Simulation summary

According to r2SCAN, Ga₂InN₃ (space group No. 146) (+1.6% uniaxial strain parallel to [0001]) has a computed smallest direct gap of 1.084 eV.